Calculated properties

ordered AlAs0.5Sb0.5 in C2/m, selenium substituting for antimony (SeSb), 1 of 18 replaced by HSE06 (remark: doubtful) => substitution energy E_sub -1.5 eV
Ti4ZrHfN6 in P3m1, neutral zirconium vacancy defect (VZr), supercell size: 48 atoms by r2SCAN+SOC => DOS near EF (about ±0.4 eV) 0.374 states/eV per atom
ZnMgBe2Ge4N8 in Pm by SCAN (remark: doubtful: it includes the strain energy of another functional's geometry) => ΔH_mix relative to BeZnGe2N4 (Ama2) and BeMgGe2N4 (Ama2) 0.155 meV atom⁻¹
ordered In0.5Ga0.5As in P-4m2, (100)-oriented surface, 10.4 Å thick layer by r2SCAN+D3(BJ)-ATM => ionization potential (IP) 5.0 eV
InNb4SiC2 in P-6m2, neutral niobium vacancy defect (VNb) (site 2 of 2), supercell size: 32 atoms by HSE06 => DOS near EF (about ±0.4 eV) 0.372 states/eV per atom
Ag2AuMg3 in P-3m1, neutral magnesium vacancy defect (VMg) (next to 7 Ag and 1 Au), 36-site supercell, all Δμ = 0 relative to the elemental phases by HSE06 (remark: doubtful: it includes the strain energy of another functional's geometry) => formation energy 1.4 eV
AuBiTe, (001) film, about 10 Å thick (on the ordered crystal's own axes) by PBEsol => DOS near EF (about ±0.2 eV) 0.375 states/eV per atom
ZrAgCsF6 in P312 by DD-r2SCANH => calculated largest Eg near the Fermi energy 9.039 eV, calculated energy of the lowest unoccupied state relative to the highest occupied state 9.039 eV
Mn3B4 in Immm, (100)-oriented surface, 4.4 Å thick layer by r²SCAN (remark: doubtful) => workfunction 4.5 eV
Zn2Fr2Te3 in C2/m, (010)-oriented surface, 4.5 Å thick layer by r2SCAN+D3(BJ) (remark: doubtful: the cells may differ in a second way, such as a distortion that only some of them made, so their differences needn't come from the stated change) => ionization potential (IP) 4.5 eV
Ru4Nb4C3N in I4mm by r²SCAN => DOS near EF (about ±0.4 eV) 0.604 states/eV per atom, Voigt–Reuss–Hill shear modulus 172.9 GPa, aggregate Young's modulus Y (VRH) 433.6 GPa, Poisson's ratio (Hill) 0.254, vL (polycrystal) 7.475 km s⁻¹, transverse acoustic velocity vT in polycrystalline form 4.293 km s⁻¹
Pd2LaGeSb in Cmme by PBEsol => DOS near EF (about ±0.4 eV) 0.430 states/eV per atom